Simulation summary

DFT (r2SCAN) predicts that a (100)-oriented film of Sc₅HfN₄ (about 13 Å thick, orientation given in the ordered crystal's axes, with bismuth in place of the outermost scandium) has a work function of 3.9 eV.

revTPSS predicts that the (100) surface of ScAgTe2O8 (Cmmm) (10.1 Å film) has a work function of 6.7 eV.

hybrid DFT (HSE06) predicts that Ru₂CoNiAl₄ (100) (I4/mmm, no. 139) (d_slab = 4.2 Å) has a work function of 4.8 eV.

r2SCAN+D3(BJ)-ATM+SOC gives HfTa₄Nb₅ (101) (P4/mmm, no. 123) (d_slab = 12.9 Å) a work function of 3.7 eV.

DFT (r2SCAN) predicts that Mg₂Ge (10-10) (P-62m, no. 189) (d_slab = 18.5 Å) has a work function of 3.6 eV.

optPBE-vdW gives SrCuIn₃ (100) (I4mm, no. 107) (d_slab = 6.7 Å) a work function of 3.8 eV.

DFT (PBEsol) predicts that the (110) surface of Hf4Ru5Sn (P4/mmm) (9.1 Å film) has a work function of 4.5 eV.

hybrid DFT (HSE06) gives the (110) surface of Zr2AuAg (P4mm) (9.8 Å film) a work function of 4.2 eV.